{"compound": "gaseous Si(OH)3(cyclo[C(CH2CH3)CHCHCHCH])", "method": "ωB97X-D3(BJ)", "electric dipole magnitude [D]": 0.79}
{"compound": "Y adatom on Fe(100)", "method": "r2SCAN+rVV10", "remark": "this method missed its lab check on barriers", "adatom migration barrier for hopping in the most favorable direction [eV]": 0.165, "adatom–surface atom exchange barrier, Eex [eV]": 0.849}
{"compound": "4H-SiC", "space_group": "P6₃mc", "system": "S–N defect pair (S(C)–Nᵢ), h configuration on the C sublattice, M(q = +1) = 0 μ_B, M(q = 0) = 1 μ_B, with the q = 0 state metastable", "method": "HSE", "remark": "one charge is never the lowest (negative U)", "ε(+/0) − Ev [eV]": 2.94, "donor ionization energy (+/0) [eV]": 0.20}
{"compound": "the aqueous cleavage of the Ga-O bond of Ga(OH)2(H2O)-OIn(OH)2(H2O) (a cluster model of an oxide of In, Ga, Zn or Sn, such as IGZO or ITO) by HCl", "system": "3 further explicit waters, etchant at 1 mol/L, its parts already together, a path on which the metal first binds the new group", "method": "B3LYP-D4/C-PCM", "remark": "this method missed its lab check; the metal has fewer neighbors than in many solids, so may react far more easily than its film; the metal may hold too few waters; ωB97M-V's barriers on metals are below measured ones; forms with a further bridge, which can be much lower, were left out", "ΔG at 25 °C from the lower to the upper of the two points defining the ωB97M-V barrier [kJ/mol]": 34.4}
{"compound": "HfZrO₄", "space_group": "P1̄", "system": "Br dopant on an O site, at the 2i position of the ordered alloy, a site surrounded by 1 Hf, 2 Zr and 1 O atoms at 2.20 Å on average", "method": "r2SCAN with HSE06 band edges", "remark": "such peaks were too low in GaN; this method missed its lab check on levels", "emission maximum assuming radiative electron capture by a center of charge +3 [eV]": 1.70}
{"compound": "P on Si's site near the interface of nitrided SiO2 on the polar faces of 4H-SiC", "system": "3.3 Å into the 4H-SiC from interface 1, the Si face, (0001), of 4H-SiC against nitrided SiO2", "method": "r²SCAN", "remark": "one site in one model; the same calculation in HSE06 missed its lab check", "Et − Ev (+1/-1), 4H-SiC [eV]": 2.57}
{"compound": "interstitial O near the interface of SiO2 on Si(001)", "system": "0.1 Å into the amorphous SiO2 from interface 1, bonded to 2 Si at charge 0", "method": "r²SCAN", "remark": "one site in one model; shallow levels aren't counted", "stable charge q for EV ≤ EF ≤ EC of Si [e]": 0.00}
{"compound": "amorphous mixed oxide of indium, gallium and zinc in the atomic proportions 3:1:2", "system": "O atom (neighbours Ga at 1.86 Å (which has 4 O), Ga at 1.89 Å (4 O), Ga at 1.98 Å (3 O); 3.29 Å from the defect) at an O vacancy (charge 0; the missing O was bonded to 2 In, 1 Ga and 1 Zn; nearest metals In at 1.7 Å, Ga at 1.8 Å, In at 2.7 Å, Zn at 2.7 Å and Ga at 3.6 Å)", "method": "LAK with a full core hole on r2SCAN geometries", "remark": "such values missed their lab check; a learned potential made the glass", "O K-edge XAS onset shift vs. the same atom in the defect-free structure [eV]": -0.65, "shift in the center of gravity of the O K-edge absorption relative to the same atom without the defect [eV]": -0.16}
{"compound": "reaction (CH₃)₂NNH₂* → CH₃N(CH₂)NH₂* + H* on Rh(111) precovered with 1.3 hfac per nm²", "system": "1.57 nm² cell, hfac: hexafluoroacetylacetonate", "method": "harmonic transition-state theory on optB88-vdW//rev-vdW-DF2", "remark": "the same calculation in rev-vdW-DF2 missed its lab check on clean surfaces' barriers; may be too fast, as any rise to the separated fragments isn't counted", "log10(kf/s⁻¹) at 200 °C": 5.5, "log10(kf/s⁻¹) at 300 °C": 6.8, "log10(kf/s⁻¹) at 400 °C": 7.7}
{"compound": "W(110)-(2×1)-O (θ = 1/2, 3-fold hollow sites)", "system": "Ru atom (in O2Ru; bonded to 2 O, and to 3 W of the surface) of reacted RuO4 (split into O2Ru (on W) and 2 × O (on W)), at a coverage of 0.88/nm²", "method": "r2SCAN+rVV10", "remark": "other products may be lower", "distance from Ru to its nearest bonded O neighbour [Å]": 1.96, "distance from Ru to its farthest bonded O neighbor [Å]": 2.12, "shortest adsorbate–surface Ru–W distance [Å]": 2.36, "maximum Ru–W bond distance to the substrate [Å]": 2.59, "perpendicular height above the outermost heavy atom of the adsorbate-free substrate [Å]": 0.6}
{"compound": "CuBr(110)", "system": "reaction Cu* + Br* + 2 CO(g) → Cu vacancy + CuBr(CO)2(g) at a top Cu atom (originally bonded to 3 Br), 1.78 nm² cell", "method": "RPBE//r2SCAN+rVV10", "remark": "not checked against measurements; the whole slab distorted, so it may not be the real surface", "overall reaction energy per atom removed [eV]": -0.60}
{"compound": "amorphous-phase Ga₂O₃", "system": "Ga atom (bonded to 6 O at 1.95 to 2.13 Å), defect-free quenched configuration #8", "method": "HSE06 on r2SCAN geometries", "remark": "such values missed their lab check; a learned potential made the glass", "⁷¹Ga quadrupolar coupling constant C_Q [MHz]": 15.8}
{"compound": "pristine α-Al₂O₃(0001)", "system": "B atom (bonded to 3 H, and to O of the surface) of intact adsorbed BH3, at a coverage of 0.73/nm²", "method": "PBEsol ΔSCF on r2SCAN+rVV10 geometries", "remark": "not checked against measurements", "ΔEB(B 1s) relative to B bound to 3 H in BH₃(g) [eV]": -3.28}
{"compound": "ZnTe", "space_group": "F4̄3m", "system": "Mn dopant on a Zn site", "method": "DD-RSH-CAM", "remark": "this method missed its lab check", "stable dopant charge state q (the only one) [e]": 0.00}
{"compound": "amorphous Hf0.5Zr0.5O2 on amorphous SiO2", "system": "O atom (bonded to 3 Zr at 2.02 to 2.20 Å; 2.1 Å from the defect's centre; 5.1 Å into the amorphous Hf0.5Zr0.5O2 from the interface) at an O vacancy (charge +2; 5.6 Å into the amorphous Hf0.5Zr0.5O2 from the interface) in a stack", "method": "PBEsol ΔSCF on HSE06 geometries", "remark": "atoms' shifts narrowly missed their lab check; one small model of the interface; includes a wider rearrangement of the stack", "O 1s chemical shift relative to the same atom in the absence of the defect [eV]": 0.33, "contribution of initial-state effects to the oxygen 1s XPS shift compared with the same atom without the defect [eV]": 0.43, "O 1s chemical shift due to final-state effects, relative to the same atom in the defect-free system [eV]": -0.10}
{"compound": "gas-phase protolysis Hf(N(CH3)2)3Cp + HI → Hf(N(CH3)2)3I + CpH", "method": "transition-state theory with Eckart tunneling on ωB97M-V//ωB97X-D3(BJ)", "remark": "this method missed its lab check on rates; a far lower saddle may exist", "log10 of the per-collision reaction probability at 100 °C in the high-pressure limit": -21.0, "log10 of the per-collision reaction probability at 200 °C in the high-pressure limit": -17.5, "log10 of the per-collision reaction probability at 300 °C in the high-pressure limit": -15.2, "log10 of the per-collision reaction probability at 400 °C in the high-pressure limit": -13.7}
{"compound": "a Si dangling bond (backed by two Si and one O) near the interface of HfSiO4 on Si(001)", "system": "0.7 Å into the Si from interface 1, the upper (001) face of Si against HfSiO4, total charge 0, reaction: Si• + H2O → Si-OH + H", "method": "LC-ωPBE + transition-state theory with a kT/h prefactor", "remark": "one path at one site in one model; the released atom ends up bonded, not free; more than one step, with one saddle converged; not checked against measurements", "log10 of the ZPE-corrected reverse rate constant in s⁻¹ at 125 °C": -2.8, "log10 of the ZPE-corrected reverse rate constant in s⁻¹ at 400 °C": 3.8}
{"compound": "bare Pd(111)", "system": "N atom (in C6H18N3Si; bonded to 2 C and Si, and to Pd of the surface; one of 2 alike) of reacted SiH(NMe2)3 (split into C6H18N3Si (on Pd) and H (on Pd)), coverage 0.95 per nm²", "method": "RPBE ΔSCF on r2SCAN+rVV10 geometries", "remark": "not checked against measurements; other products may be lower", "ΔBE(N 1s) vs. N bonded to 2 C and Si in SiH(NMe2)3(g) (adsorbate-free surface work function added) [eV]": 0.02}
{"compound": "C", "space_group": "Fd-3m", "system": "interstitial Cu, neutral, 1 unpaired electron", "method": "r2SCAN + T-matrix", "remark": "not checked against measurements; leaves out scattering by the defect's spin or reorientation; rough, as its electronic state depends on the k-points; rough, as an atom is too loosely held to be harmonic; the force constants are rough", "f_res,min from the phonon scattering phase shifts, sharp or broad resonance [THz]": 0.79}
{"compound": "γ-InSe:Br (R3m) with 3.12% of Se replaced by Br (5.3 × 10^20 cm^-3)", "system": "layered bulk, periodic neutral impurities, site with 3 In neighbors in the layer's upper half (z), cell held at the host r2SCAN+rVV10 lattice, point group 3m at the dopant, SOC neglected", "method": "TASK on r2SCAN+rVV10 geometries", "remark": "the same calculation in HSE06 missed its lab check; another form is close in energy, and other methods may prefer it", "free-carrier optical mass for light polarised along c (rigid-band host, equal electron concentration) [m₀]": 0.389, "free-carrier optical mass for light polarized perpendicular to c (rigid-band host, equal electron concentration) [m₀]": 0.402}
{"compound": "wurtzite ZnO", "space_group": "P6₃mc", "system": "Ru dopant on a Zn site, μ_tot(q = +2) = 0 μB, μ_tot(q = +1) = 1 μB, q = +1 in a metastable atomic configuration", "method": "DD-r2SCAN", "remark": "a lower electronic state was found; the carrier changes its orbital on the way; from an extrapolated curve; such barriers missed their lab check, and real ones can be far lower", "height of the crossing point above the initial-state minimum in the configuration coordinate diagram, electron capture at q = +2 [eV]": 0.00}
{"compound": "4-layer GaSe with AbbA CaaC AbbA BccB stacking", "system": "stacking sequence read from the bottom up, capital letters denote anions", "method": "LDA", "remark": "not checked against measurements", "interlayer gap d between layers 1 and 2 from the bottom, measured between facing atomic planes [Å]": 3.099, "interlayer gap d between layers 2 and 3 from the bottom, measured between facing atomic planes [Å]": 3.097, "interlayer gap d between layers 3 and 4 from the bottom, measured between facing atomic planes [Å]": 3.098}
{"compound": "a-InZnO (In:Zn = 1:3)", "system": "Zn atom (bonded to 4 O; 2.58 Å from the defect) at interstitial H (charge -1; as H on metal; nearest metals In at 1.8 Å, Zn at 2.5 Å, Zn at 2.6 Å, Zn at 2.7 Å and Zn at 3.2 Å)", "method": "LAK on r2SCAN geometries", "remark": "such values missed their lab check; a learned potential made the glass; usually not the lowest form at this charge; the sign means little, as η is near 1", "electric quadrupole interaction constant C_Q(⁶⁷Zn) [MHz]": -14.5}
{"compound": "α-quartz SiO₂", "space_group": "P3₂21", "system": "Ga–Zr defect pair (Ga(Si)–Zr(Si)), charge 0, spin 1/2, about C1 symmetry, nucleus: Zr with 4 O at 1.90 to 2.05 Å, part of the defect, 2.05 Å from the atom with the most spin", "method": "DD-PBE0 on HSE06 geometries", "remark": "HSE06, which gave the structure, may spread the hole too far; the isotropic part is numerically unsure by about 3 MHz; the isotropic part lacks core polarization", "a_iso(⁹¹Zr) [MHz]": 18.2}